DFT results

formula, space group, system, functional, theoretical band gap [eV]
La2AgP2O, C2/m, "(110) surface, 4.0 Å film", HISS+SOC, 1.29
Hf4FePt, P4/mcc, "(101) surface, 6.3 Å film", r2SCAN meta-GGA, 0.00